Simulation summary

crystal, case, theory, remark, result
Si2H6* → SiH3SiH2* + H* on Cu(111), -, harmonic transition-state theory on r2SCAN+rVV10//rev-vdW-DF2, the same calculation in rev-vdW-DF2 missed its lab check on barriers; an adsorbate has partly split; it probably has a faster way to split, log10 of the forward rate constant in s⁻¹ (200 °C) 12.8; log10 of the forward rate constant in s⁻¹ (300 °C) 13.0; log10 of the forward rate constant in s⁻¹ (400 °C) 13.1
the reaction SiHBr2* → SiBr2* + H* on Si-terminated Mo3Si(110), -, harmonic transition-state theory on RPBE//rev-vdW-DF2, -, "log10 of the forward rate constant in s⁻¹ (200 °C) 11.5; log10 of the forward rate constant in s⁻¹ (300 °C) 11.8; log10 of the forward rate constant in s⁻¹ (400 °C) 12.0; log10 of the backward rate constant in s⁻¹ (300 °C, per site at unit coverages) 13.0"
decomposition of chemisorbed or physisorbed CH3CH(CH2)NC(CH3)NCH(CH3)CH3 to surface-bound CH3CH(CH)NC(CH3)NCH(CH3)CH3 and H on Al/Co-terminated CoAl(110), -, harmonic transition-state theory on r2SCAN+rVV10//rev-vdW-DF2, the same calculation in rev-vdW-DF2 missed its lab check on barriers; the program warned about an electronic state; the slab's lower magnetic state isn't used, "log10 of the forward rate constant in s⁻¹ (200 °C) 10.2; log10 of the forward rate constant in s⁻¹ (300 °C) 10.7; log10 of the forward rate constant in s⁻¹ (400 °C) 11.1; log10 of the backward rate constant in s⁻¹ (300 °C, per site at unit coverages) 7.7"
CH2CCHC* → CHCCHC* + H* on Ru(10-15), -, harmonic transition-state theory on optB88-vdW//rev-vdW-DF2, the same calculation in rev-vdW-DF2 missed its lab check on barriers, "log10 of the forward rate constant in s⁻¹ (200 °C) 4.8; log10 of the forward rate constant in s⁻¹ (300 °C) 6.3; log10 of the forward rate constant in s⁻¹ (400 °C) 7.4; log10 of the backward rate constant in s⁻¹ (300 °C, per site at unit coverages) 5.5"
reaction Al(C2H5)3* → Al(C2H5)2* + C2H5* on Al/Ni-terminated NiAl(110) precovered with 4.3 CO per nm², 0.94 nm² surface supercell, harmonic transition-state theory on RPBE//rev-vdW-DF2, "it may split as it lands; may be too fast, as any rise to the separated fragments isn't counted; the reactant is unbound in this method, so this means little", log10 of the forward rate constant in s⁻¹ (200 °C) 12.6; log10 of the forward rate constant in s⁻¹ (300 °C) 12.8; log10 of the forward rate constant in s⁻¹ (400 °C) 13.0
*Al(C2H5)Br2 → *Al(C2H5)Br + *Br on Al3Ti(110) (Al-terminated), -, harmonic transition-state theory on rev-vdW-DF2, this method missed its lab check on barriers, "log10 of the forward rate constant in s⁻¹ (200 °C) 11.5; log10 of the forward rate constant in s⁻¹ (300 °C) 11.7; log10 of the forward rate constant in s⁻¹ (400 °C) 11.8; log10 of the backward rate constant in s⁻¹ (300 °C, per site at unit coverages) 12.2; log10 of the reaction probability per collision from the gas (300 °C) 0.0"
CH3CH2CH2CH3* → CH3CH2CH2CH2* + H* on W(110), -, harmonic transition-state theory on RPBE//rev-vdW-DF2, "the reactant is unbound in this method, so this means little", log10 of the forward rate constant in s⁻¹ (200 °C) 4.3; log10 of the forward rate constant in s⁻¹ (300 °C) 5.7; log10 of the forward rate constant in s⁻¹ (400 °C) 6.7
elementary step cyclo[CCHCHCHCHCH]* → cyclo[CCCHCHCHCH]* + H* on the Mo(110) surface, -, harmonic transition-state theory on RPBE//rev-vdW-DF2, -, "log10 of the forward rate constant in s⁻¹ (200 °C) 5.0; log10 of the forward rate constant in s⁻¹ (300 °C) 6.5; log10 of the forward rate constant in s⁻¹ (400 °C) 7.5; log10 of the backward rate constant in s⁻¹ (300 °C, per site at unit coverages) -1.8"
elementary step *SiH2CH3 → *SiHCH3 + *H over Sc/Si-terminated ScSi(010) (lattice parameters ordered c < a < b), -, harmonic transition-state theory on optB88-vdW//rev-vdW-DF2, the same calculation in rev-vdW-DF2 missed its lab check on barriers; the program warned about an electronic state, "log10 of the forward rate constant in s⁻¹ (200 °C) 9.4; log10 of the forward rate constant in s⁻¹ (300 °C) 10.0; log10 of the forward rate constant in s⁻¹ (400 °C) 10.3; log10 of the backward rate constant in s⁻¹ (300 °C, per site at unit coverages) 9.3"
reaction ZrCl2* → ZrCl* + Cl* on Si-terminated ZrSi2(021) (axes c < a < b), -, harmonic transition-state theory on rev-vdW-DF2, "this method missed its lab check on barriers; the barrier may be too low, as DFT didn't follow the whole path", "log10 of the forward rate constant in s⁻¹ (200 °C) 3.7; log10 of the forward rate constant in s⁻¹ (300 °C) 5.3; log10 of the forward rate constant in s⁻¹ (400 °C) 6.4; log10 of the backward rate constant in s⁻¹ (300 °C, per site at unit coverages) 5.8"
reaction Ti(CH3CH(CH3)O)2* → Ti(CH3CH(CH3)O)(CH3C(CH3)O)* + H* on Si-terminated C54-TiSi2(111), -, harmonic transition-state theory on rev-vdW-DF2, "this method missed its lab check on barriers; the barrier may be too low, as DFT didn't follow the whole path", "log10 of the forward rate constant in s⁻¹ (200 °C) 2.7; log10 of the forward rate constant in s⁻¹ (300 °C) 4.6; log10 of the forward rate constant in s⁻¹ (400 °C) 5.9; log10 of the backward rate constant in s⁻¹ (300 °C, per site at unit coverages) 6.6"
elementary step Rh(CH2CHCH)(CO)2* → Rh(CO)2* + CH2CHCH* on Si-terminated RhSi(011) in the MnP structure (b < a < c setting), -, harmonic transition-state theory on RPBE//rev-vdW-DF2, -, "log10 of the forward rate constant in s⁻¹ (200 °C) 13.0; log10 of the forward rate constant in s⁻¹ (300 °C) 13.1; log10 of the forward rate constant in s⁻¹ (400 °C) 13.1; log10 of the backward rate constant in s⁻¹ (300 °C, per site at unit coverages) 7.3"
the reaction CH3C(O)CHCCHC* + O* → CH2C(O)CHCCHC* + OH* on Ir(111), -, harmonic transition-state theory on rev-vdW-DF2, "this method missed its lab check on barriers; the barrier may be too low, as DFT didn't follow the whole path", "log10 of the forward rate constant in s⁻¹ (200 °C, per site at unit coverages) 2.1; log10 of the forward rate constant in s⁻¹ (300 °C, per site at unit coverages) 3.8; log10 of the forward rate constant in s⁻¹ (400 °C, per site at unit coverages) 5.0; log10 of the backward rate constant in s⁻¹ (300 °C, per site at unit coverages) 5.5"
the reaction CH2C(CH2)C(CH2)CH2* → CH2C(CH)C(CH2)CH2* + H* on Ru/Si-terminated CsCl-type RuSi(110), -, harmonic transition-state theory on r2SCAN+rVV10//rev-vdW-DF2, the same calculation in rev-vdW-DF2 missed its lab check on barriers, "log10 of the forward rate constant in s⁻¹ (200 °C) 4.1; log10 of the forward rate constant in s⁻¹ (300 °C) 5.6; log10 of the forward rate constant in s⁻¹ (400 °C) 6.6; log10 of the backward rate constant in s⁻¹ (300 °C, per site at unit coverages) 7.9"
reaction Rh(cod)(Cp)* → Rh(cod)* + (Cp)* on Rh(111) precovered with 3.8 NH per nm², "1.57 nm² cell, cod: 1,5-cyclooctadiene", harmonic transition-state theory on RPBE//rev-vdW-DF2, "only an estimate, as no saddle converged; may be too fast, as any rise to the separated fragments isn't counted; the reactant is unbound in this method, so this means little", log10 of the forward rate constant in s⁻¹ (200 °C) 1.4; log10 of the forward rate constant in s⁻¹ (300 °C) 3.3; log10 of the forward rate constant in s⁻¹ (400 °C) 4.7
dissociation of adsorbed cyclo[CH(SiI)CHCHCHCH] into adsorbed Cp and SiI on Si-terminated PtSi(011) (lattice parameters b < a < c), -, harmonic transition-state theory on rev-vdW-DF2, this method missed its lab check on barriers, "log10 of the forward rate constant in s⁻¹ (200 °C) 6.7; log10 of the forward rate constant in s⁻¹ (300 °C) 7.9; log10 of the forward rate constant in s⁻¹ (400 °C) 8.8; log10 of the backward rate constant in s⁻¹ (300 °C, per site at unit coverages) 10.3"
CHNC* → CH* + CN* on Si-terminated IrSi(011) (lattice parameters b < a < c), -, harmonic transition-state theory on rev-vdW-DF2, this method missed its lab check on barriers, "log10 of the forward rate constant in s⁻¹ (200 °C) 2.6; log10 of the forward rate constant in s⁻¹ (300 °C) 4.4; log10 of the forward rate constant in s⁻¹ (400 °C) 5.7; log10 of the backward rate constant in s⁻¹ (300 °C, per site at unit coverages) 7.4"
CH3NH2* → CH3NH* + H* on Co(0001), -, harmonic transition-state theory on r2SCAN+rVV10//rev-vdW-DF2, the same calculation in rev-vdW-DF2 missed its lab check on barriers, "log10 of the forward rate constant in s⁻¹ (200 °C) 2.9; log10 of the forward rate constant in s⁻¹ (300 °C) 4.7; log10 of the forward rate constant in s⁻¹ (400 °C) 5.9; log10 of the backward rate constant in s⁻¹ (300 °C, per site at unit coverages) 2.5; log10 of the reaction probability per collision from the gas (300 °C) -2.3"
the reaction Si2H6* → SiH3SiH2* + H* on Si-terminated tetragonal WSi2(112), -, harmonic transition-state theory on RPBE//rev-vdW-DF2, "the reactant is unbound in this method, so this means little", log10 of the forward rate constant in s⁻¹ (200 °C) 8.4; log10 of the forward rate constant in s⁻¹ (300 °C) 9.0; log10 of the forward rate constant in s⁻¹ (400 °C) 9.4
the reaction AlH2Br* → AlH2* + Br* on Al-terminated γ-TiAl(110), -, harmonic transition-state theory on RPBE//rev-vdW-DF2, a bond is so stretched that an adsorbate may be little more than its pieces, log10 of the forward rate constant in s⁻¹ (200 °C) 8.2; log10 of the forward rate constant in s⁻¹ (300 °C) 9.0; log10 of the forward rate constant in s⁻¹ (400 °C) 9.6
F loss from adsorbed Mo(NH)F4 to give Mo(NH)F3* and F* on β-Mo2N(001) with Mo/N termination, -, harmonic transition-state theory on optB88-vdW//rev-vdW-DF2, the same calculation in rev-vdW-DF2 missed its lab check on barriers, "log10 of the forward rate constant in s⁻¹ (200 °C) 7.1; log10 of the forward rate constant in s⁻¹ (300 °C) 8.2; log10 of the forward rate constant in s⁻¹ (400 °C) 9.0; log10 of the backward rate constant in s⁻¹ (300 °C, per site at unit coverages) 4.0"
dissociation of adsorbed Ni(CH3CH(CH3)NC(CH2)NCH(CH3)CH3) into adsorbed Ni and adsorbed CH3CH(CH3)NC(CH2)NCH(CH3)CH3 on Ni/Si-terminated NiSi(111), -, harmonic transition-state theory on rev-vdW-DF2, this method missed its lab check on barriers, "log10 of the forward rate constant in s⁻¹ (200 °C) 5.6; log10 of the forward rate constant in s⁻¹ (300 °C) 6.8; log10 of the forward rate constant in s⁻¹ (400 °C) 7.7; log10 of the backward rate constant in s⁻¹ (300 °C, per site at unit coverages) 6.7"
SiH3SiH2* dissociation to SiH3* and SiH2* on the silicon-terminated hexagonal MoSi2(10-11) surface, -, harmonic transition-state theory on optB88-vdW//rev-vdW-DF2, the same calculation in rev-vdW-DF2 missed its lab check on barriers; a bond is so stretched that an adsorbate may be little more than its pieces; further bonds break past the saddle, log10 of the forward rate constant in s⁻¹ (200 °C) 10.5; log10 of the forward rate constant in s⁻¹ (300 °C) 11.1; log10 of the forward rate constant in s⁻¹ (400 °C) 11.6
the reaction Ta(N(CH3)2)5* + H* → Ta(N(CH3)2)4* + HN(CH3)2* on Si-terminated TaSi2(10-12), -, harmonic transition-state theory on optB88-vdW//rev-vdW-DF2, "the same calculation in rev-vdW-DF2 missed its lab check on barriers; the saddle is only one stage's, and another may be higher; DFT didn't follow the whole path", "log10 of the forward rate constant in s⁻¹ (200 °C, per site at unit coverages) 6.3; log10 of the forward rate constant in s⁻¹ (300 °C, per site at unit coverages) 7.4; log10 of the forward rate constant in s⁻¹ (400 °C, per site at unit coverages) 8.1; log10 of the backward rate constant in s⁻¹ (300 °C, per site at unit coverages) -0.2"